Task: estimate the r²SCAN ΔSCF on r²SCAN+rVV10 geometries result for a C atom (in a molecule with no bond to the surface; bonded to 4 C; one of 2 alike) of intact adsorbed 2,2,6,6-tetramethyl-3,5-heptanedione (enol) on α-cristobalite SiO$_{2}$(101) with 4.9 Q³ silanols/nm² (at a coverage of 0.61/nm²) (remark: its lab check passed, but had no case like this).
Answer: binding energy E$_{b}$ of the carbon 1s level with respect to the vacuum level of the surface without adsorbates (calibrated to one measured line) 291.05 eV

Task: estimate the HSE06 ΔSCF on r²SCAN+rVV10 geometries result for a C atom (bonded to 2 F and C, and to O of the surface) of intact adsorbed hexafluorobutadiene on hydroxylated monoclinic HfO$_{2}$($\bar{1}$11) surface (2.3 terminal OH/nm², 2.3 bridging OH/nm²) (at a coverage of 0.76/nm²) (remark: its lab check passed, but had no case like this; a bond of the surface opens).
Answer: binding energy E$_{b}$ of the carbon 1s level with respect to the vacuum level of the surface without adsorbates (calibrated to one measured line) 295.75 eV

Q: What does PBEsol ΔSCF on r²SCAN+rVV10 geometries give for a C atom (bonded to 3 H and O) of intact adsorbed SiMe3(OMe) on bare W(110) slab (at a coverage of 0.88/nm²) (remark: its lab check passed, but had no case like this)?
A: The C 1s binding energy (referenced to the Fermi level, calibrated to one measured line) is 286.28 eV.

Task: estimate the r²SCAN ΔSCF on r²SCAN+rVV10 geometries result for a C atom (in CH3; bonded to 3 H, and to 3 Mo of the surface) of reacted SiMe3(NMe2) (split into C4H12NSi (on Mo) and CH3 (on Mo)) on bare Mo(110) slab (at a coverage of 0.89/nm²) (remark: its lab check passed, but had no case like this; other products may be lower).
Answer: C 1s binding energy (referenced to the Fermi level, calibrated to one measured line) 284.25 eV

Task: estimate the r²SCAN ΔSCF on r²SCAN+rVV10 geometries result for a C atom (in CH3; bonded to 3 H, and to Ge of the surface) of reacted GaMe3 (split into C2H6Ga (on Ge) and CH3 (on Ge)) on unpassivated germanium (100) in the p(2×2) tilted-dimer structure (at a coverage of 0.78/nm²) (remark: its lab check passed, but had no case like this; other products may be lower).
Answer: binding energy E$_{b}$ of the carbon 1s level with respect to the vacuum level of the surface without adsorbates (calibrated to one measured line) 288.58 eV

Task: estimate the r²SCAN ΔSCF on r²SCAN+rVV10 geometries result for a C atom (bonded to 3 H and Al, and to Ru of the surface) of intact adsorbed AlMe2(OiPr) on bare RuAl(110) (coverage 1.00 per nm²) (remark: its lab check passed, but had no case like this; at best metastable, as a reacted form is lower).
Answer: C 1s binding energy (referenced to the Fermi level, calibrated to one measured line) 283.66 eV

Task: estimate the PBEsol ΔSCF on r²SCAN+rVV10 geometries result for a C atom (bonded to 3 H and C) of intact adsorbed BuNH2 on Cl-terminated Si(100)-(2×1) (one Cl per dimer atom) (at a coverage of 0.85/nm²).
Answer: binding energy E$_{b}$ of the carbon 1s level with respect to the vacuum level of the surface without adsorbates (calibrated to one measured line) 290.38 eV

Q: What does PBEsol ΔSCF on r²SCAN+rVV10 geometries give for a C atom (in C10H10Ru; bonded to H, 2 C and Ru; one of 8 alike) of reacted RuCp2 (rearranged) on clean NiSi(010) surface (indexed in Pnma with b as the shortest axis) (at a coverage of 0.89/nm²) (remark: its lab check passed, but had no case like this; the thin slab distorts; the surface is metastable, as it has a lower form; other products may be lower)?
A: The C 1s binding energy (referenced to the Fermi level, calibrated to one measured line) is 285.43 eV.

Q: What does HSE06 ΔSCF on r²SCAN+rVV10 geometries give for a C atom (in C4H10AlO; bonded to 3 H and C; one of 2 alike) of the adsorbed product of the step O-H* + AlMe2(OiPr) → O-AlMe(OiPr)* + CH4 on hydroxylated α-Al$_{2}$O$_{3}$(0001) termination with 15.3 μ-OH/nm² (at a coverage of 0.73/nm²) (remark: its lab check passed, but had no case like this; the product may have lower forms)?
A: The binding energy E$_{b}$ of the carbon 1s level with respect to the vacuum level of the surface without adsorbates (calibrated to one measured line) is 288.99 eV.

Task: estimate the HSE06 ΔSCF on r²SCAN+rVV10 geometries result for a C atom (bonded to 2 H, C and S) of gaseous butanethiol (BuSH) (gas phase, single molecule).
Answer: binding energy E$_{b}$ of the carbon 1s level with respect to the vacuum level on a scale anchored to one measured peak 291.31 eV and ΔE$_{B}$(C 1s) relative to C bound to 4 H in CH$_{4}$(g) 0.47 eV

Task: estimate the r²SCAN ΔSCF on r²SCAN+rVV10 geometries result for a C atom (in C2H5Zn; bonded to 2 H, C and Zn) of reacted ZnEt2 (split into C2H5Zn (on Rh) and C2H5 (on Rh)) on bare Rh(111) slab (at a coverage of 1.01/nm²) (remark: its lab check passed, but had no case like this; other products may be lower; a charge-transfer final state, so the main line may lie higher).
Answer: C 1s binding energy (referenced to the Fermi level, calibrated to one measured line) 282.99 eV

Task: estimate the PBEsol ΔSCF on r²SCAN+rVV10 geometries result for a C atom (in C3H9Si; bonded to 3 H and Si; one of 3 alike) of reacted SiMe3Cl (split into C3H9Si (on O) and Cl (on In)) on bare bixbyite In2O3(111) (coverage 0.56 per nm²) (remark: its lab check passed, but had no case like this; other products may be lower).
Answer: binding energy E$_{b}$ of the carbon 1s level with respect to the vacuum level of the surface without adsorbates (calibrated to one measured line) 288.79 eV